Calculated properties

* tetragonal WRh (P4/mmm): sX-LDA density of states within about 0.2 eV of the Fermi level 0.400 states/eV per atom, mean Fermi velocity 9.174 10⁵ m/s
* hexagonal TaWSe₂Te₂ (P6̄m2): r²SCAN density of states within about 0.2 eV of the Fermi level 0.640 states/eV per atom
* Zr2TiNb6 (Fmmm), at 6 GPa: WC density of states within about 0.2 eV of the Fermi level 1.563 states/eV per atom
* tetragonal NbNiCu₂ (P4mm), on the lattice of MoNiCu2: HSE06 density of states within about 0.2 eV of the Fermi level 0.445 states/eV per atom, mean Fermi velocity 5.264 10⁵ m/s
* BaIrNiCu (R3m): HSE06 density of states within about 0.2 eV of the Fermi level 0.268 states/eV per atom, mean Fermi velocity 5.554 10⁵ m/s
* orthorhombic AlBNP (Pmm2), -2.4% uniaxial strain along [001]: r²SCAN density of states within about 0.2 eV of the Fermi level 0.146 states/eV per atom, Drude plasma energy (mean over directions) 5.697 eV, resistivity times mean free path, ρλ (mean over directions) 15.42 10⁻¹⁶ Ω m², energy relative to the unstrained cell 4.273 meV/atom, uniaxial stress, positive in tension -4.606 GPa
* tetragonal V₅MoSi₂ (P4̄m2): OFR2 (remark: doubtful: the average over energy may be far from the value at the Fermi level itself, and can even change the other way) density of states within about 0.2 eV of the Fermi level 1.222 states/eV per atom
* trigonal NiIr₂ (P3̄m1): HSE06 (remark: doubtful: a missing or small moment may come from starting with too little spin, or none) density of states within about 0.2 eV of the Fermi level 0.618 states/eV per atom, mean Fermi velocity 8.894 10⁵ m/s
* tetragonal NbRh₂Hg (I4/mmm), +2% biaxial strain in the (001) plane: r²SCAN density of states within about 0.2 eV of the Fermi level 0.402 states/eV per atom, mean Fermi velocity 5.408 10⁵ m/s, energy relative to the unstrained cell 8.193 meV/atom, mean in-plane stress, positive in tension 3.879 GPa
* tetragonal ScLa₂Ga₃ (P4/mmm): HSE06 density of states within about 0.2 eV of the Fermi level 0.409 states/eV per atom, shear modulus (Hill average) 38.24 GPa, Young's modulus (Hill average) 95.37 GPa, elastic constant C11 89.91 GPa, elastic constant C12 51.35 GPa, elastic constant C13 43.47 GPa
* rhombohedral In₄PSb₃ (R3m), on the lattice of Ga4PSb3: PBEsol density of states within about 0.2 eV of the Fermi level 0.039 states/eV per atom
* tetragonal GdSnAl₃ (I4mm): PBEsol density of states within about 0.2 eV of the Fermi level 0.714 states/eV per atom, spin polarisation near the Fermi level -15.52 %, elastic constant C11 75.36 GPa, elastic constant C12 67.08 GPa, elastic constant C13 54.45 GPa, elastic constant C33 86.02 GPa
* orthorhombic La₄RuAu (Cmmm): PBEsol density of states within about 0.2 eV of the Fermi level 1.110 states/eV per atom, Drude plasma energy (mean over directions) 2.771 eV, resistivity times mean free path, ρλ (mean over directions) 20.82 10⁻¹⁶ Ω m²
* tetragonal Zn₂PtAg (P4/mmm): LDA+SOC density of states within about 0.2 eV of the Fermi level 0.234 states/eV per atom
* trigonal RuCu₃Ni₂ (P3m1): vdW-DF-cx density of states within about 0.2 eV of the Fermi level 1.223 states/eV per atom, spin polarisation near the Fermi level -43.73 %, largest spin moment on one atom 0.518 μB
* rhombohedral Ti₂B (R3̄m): r²SCAN density of states within about 0.2 eV of the Fermi level 0.801 states/eV per atom, mean Fermi velocity 2.639 10⁵ m/s
* LaMnCoP2 (I-4m2): MS-B86bl density of states within about 0.2 eV of the Fermi level 0.671 states/eV per atom
* tetragonal ZrPdAg (I4mm): PBEsol density of states within about 0.2 eV of the Fermi level 0.475 states/eV per atom, mean Fermi velocity 4.466 10⁵ m/s, shear modulus (Hill average) 50.27 GPa, Young's modulus (Hill average) 135.7 GPa, elastic constant C11 182.0 GPa, elastic constant C12 155.3 GPa
* SrCa2LaNi (P4/mmm), -2.25% biaxial strain in the (100) plane: r²SCAN+rVV10 density of states within about 0.2 eV of the Fermi level 0.718 states/eV per atom
* orthorhombic TaNbMo₂P₄ (Pmm2): WC density of states within about 0.2 eV of the Fermi level 0.428 states/eV per atom
* orthorhombic NbAuLi (Cmme), at 9 GPa: HISS density of states within about 0.2 eV of the Fermi level 0.346 states/eV per atom
* tetragonal trititanium aluminide (I4/mmm): LDA density of states within about 0.2 eV of the Fermi level 1.034 states/eV per atom, mean Fermi velocity 2.254 10⁵ m/s
* trigonal Y₂ZrAg₃ (P3̄m1): r²SCAN density of states within about 0.2 eV of the Fermi level 1.114 states/eV per atom, Drude plasma energy (mean over directions) 3.595 eV, Drude plasma energy (in the basal plane) 3.731 eV, Drude plasma energy (along c) 3.307 eV, resistivity times mean free path, ρλ (mean over directions) 12.85 10⁻¹⁶ Ω m², resistivity times mean free path, ρλ (in the basal plane) 12.15 10⁻¹⁶ Ω m²
* orthorhombic TaRhPdAg (Pmmm): HSE12 density of states within about 0.2 eV of the Fermi level 0.731 states/eV per atom, mean Fermi velocity 3.777 10⁵ m/s